{"compound": "NbW₃S₇Te", "space_group": "P3m1", "system": "neutral niobium interstitial (Nbᵢ), 36 atoms per supercell, pure elements as reference", "method": "r2SCAN+D3(BJ)", "formation energy [eV]": 2.70}
{"compound": "Ca2Ir2GaSi", "space_group": "P4mm", "system": "neutral Ir-on-Ca antisite (8-fold site), 24-atom cell, from the pure elements", "method": "r2SCAN+SOC", "formation energy [eV]": 2.78}
{"compound": "GaAl5PAs5", "space_group": "Pmm2", "system": "neutral As vacancy (site 4 of 5), 24-atom cell, from the pure elements", "method": "PET-OMat-S (machine-learned potential)", "formation energy [eV]": 3.53}
{"compound": "Pd₅Au₂Cu", "space_group": "Pbam", "system": "neutral vacant copper site (VCu), 32 atoms per supercell, pure elements as reference", "method": "optB88-vdW", "remark": "doubtful: it includes the strain energy of another functional's geometry", "formation energy [eV]": 1.34}
{"compound": "VPd2Au2", "space_group": "I4/mmm", "system": "neutral Pd vacancy, 25-atom cell, from the pure elements", "method": "HSE06 hybrid DFT", "remark": "doubtful: it includes the strain energy of another functional's geometry", "formation energy [eV]": 1.84}
{"compound": "CaSc4Se5", "space_group": "C2/m", "system": "neutral Se vacancy (next to 6 Sc), 30-atom cell, from the pure elements", "method": "DFT (PBEsol)", "formation energy [eV]": 3.99}
{"compound": "Sn₅Ge₄Si", "space_group": "Cm", "system": "neutral vacant tin site (VSn) (site 5 of 5), 30 atoms per supercell, pure elements as reference", "method": "DFT (PBEsol)", "formation energy [eV]": 2.19}
{"compound": "TaWMoP3", "space_group": "Pmm2", "system": "neutral W vacancy (site 1 of 2), 48-atom cell, from the pure elements", "method": "r2SCAN meta-GGA", "formation energy [eV]": 1.49}
{"compound": "SnSi₄", "space_group": "I4̄m2", "system": "neutral antisite silicon on the tin sublattice (SiSn), 30-atom supercell, Sn-rich conditions", "method": "DFT-LDA", "remark": "doubtful: it includes the strain energy of another functional's geometry", "formation energy [eV]": -0.37}
{"compound": "Nb₃Co", "space_group": "Pm3̄n", "system": "neutral antisite niobium on the cobalt sublattice (NbCo), 32-atom supercell, Nb-rich conditions", "method": "r2SCAN+SOC", "formation energy [eV]": 0.63}
{"compound": "HfTiNi₂Cu₂Ga₂", "space_group": "P4̄m2", "system": "neutral antisite hafnium on the copper sublattice (HfCu), 32 atoms per supercell, pure elements as reference", "method": "r2SCAN+rVV10+SOC", "remark": "doubtful: it includes the strain energy of another functional's geometry", "formation energy [eV]": 1.45}
{"compound": "LaRuSn", "space_group": "C2/m", "system": "neutral ruthenium interstitial (Ruᵢ), 36 atoms per supercell, pure elements as reference", "method": "DFT (PBEsol)", "formation energy [eV]": 1.97}
{"compound": "ScRh₃B₂", "space_group": "P6/mmm", "system": "neutral vacant scandium site (VSc), 36 atoms per supercell, pure elements as reference", "method": "DFT (PBEsol)", "formation energy [eV]": 3.97}
{"compound": "Pb₅SnTe₆", "space_group": "P2/m", "system": "neutral antisite lead on the tellurium sublattice (PbTe) (site 4 of 4), 24 atoms per supercell, pure elements as reference", "method": "r2SCAN meta-GGA", "formation energy [eV]": 2.34}
{"compound": "CaAg₆Al₆", "space_group": "C2/m", "system": "neutral vacant silver site (VAg) (site 2 of 3), 26 atoms per supercell, pure elements as reference", "method": "r2SCAN+SOC", "remark": "doubtful: it includes the strain energy of another functional's geometry", "formation energy [eV]": 0.91}
{"compound": "BaCu2Al3", "space_group": "P6/mmm", "system": "neutral Cu vacancy, 36-atom cell, from the pure elements", "method": "r2SCAN meta-GGA", "formation energy [eV]": 0.82}
{"compound": "Sr₄SbP₂", "space_group": "I4̄2d", "system": "neutral antisite phosphorus on the antimony sublattice (PSb), 28 atoms per supercell, pure elements as reference", "method": "MACE-MPA-0 (machine-learned potential)", "formation energy [eV]": 0.06}
{"compound": "NaHgBiF₆", "space_group": "P3", "system": "neutral vacant fluorine site (VF) (next to 2 Bi, 8 F, 1 Hg and 1 Na), 27 atoms per supercell, pure elements as reference", "method": "r2SCAN meta-GGA", "formation energy [eV]": 4.27}
{"compound": "CsGdS₂", "space_group": "R3̄m", "system": "neutral vacant gadolinium site (VGd), 28 atoms per supercell, pure elements as reference", "method": "r2SCAN meta-GGA", "formation energy [eV]": 10.70}
{"compound": "Ca₃Au₈Sn₃", "space_group": "P1̄", "system": "neutral interstitial oxygen (Oᵢ), 28 atoms per supercell, pure elements as reference", "method": "DFT (PBEsol)", "formation energy [eV]": -2.14}
{"compound": "Sc2InN3", "space_group": "Pmmm", "system": "neutral N interstitial, 24-atom cell, from the pure elements", "method": "HSE06 hybrid DFT", "remark": "doubtful: it includes the strain energy of another functional's geometry", "formation energy [eV]": 3.69}
{"compound": "La₄SnSbSe₂", "space_group": "P2/m", "system": "neutral antisite antimony on the selenium sublattice (SbSe) (site 1 of 2), 32 atoms per supercell, pure elements as reference", "method": "r2SCAN+D3(BJ)", "remark": "doubtful: it includes the strain energy of another functional's geometry", "formation energy [eV]": 1.63}
{"compound": "Hf3Zr3VBi2", "space_group": "P31m", "system": "neutral V interstitial, 27-atom cell, from the pure elements", "method": "DFT (PBEsol)", "formation energy [eV]": 2.58}
{"compound": "MgSc₂Al₉", "space_group": "P4/mmm", "system": "neutral antisite aluminum on the scandium sublattice (AlSc), 48 atoms per supercell, pure elements as reference", "method": "rVV10", "remark": "doubtful: it includes the strain energy of another functional's geometry", "formation energy [eV]": 2.11}